Simulation summary

DFT-HSE06 predicts that Ti₂V₄Pd₃ [Fmm2, no. 42] (+1.5% shear strain between [010] and [001]) has a DOS within ~0.2 eV of E_F of 0.693 states/eV per atom, a strain energy per atom of 0.879 meV atom⁻¹ and a shearing stress of 1.274 GPa.
BEEF-vdW predicts that Ti₃NbC₂N₂ [R3m, no. 160] (-1.5% uniaxial strain along [11-20]) has a DOS within ~0.2 eV of E_F of 0.381 states/eV per atom.
WC predicts that TaMoCo₄Al₂ [P4/mmm, no. 123] has a DOS within ~0.2 eV of E_F of 0.774 states/eV per atom, a degree of spin polarisation around E_F of -18.47 % and a largest local spin magnetic moment μ_spin of 0.958 Bohr magnetons.
rev-vdW-DF2 predicts that InTe₃ [Cmcm, no. 63] has a DOS within ~0.2 eV of E_F of 0.418 states/eV per atom.